Simulation summary

With r2SCAN meta-GGA, we obtain for hexagonal Zn8MgCa5O2N8(10-11) surface [P63mc, no. 186] (remark: may be polar) a γ_surf of 1.69 J m⁻². Calculations on orthorhombic NiSO4(221) surface [Cmcm, no. 63] with r2SCAN meta-GGA yield a γ_surf of 0.82 J m⁻².